r2SCAN run on La2Ag3In (space group Cm) finished: mean distance from the La site to its 16 nearest neighbours = 3.563 Å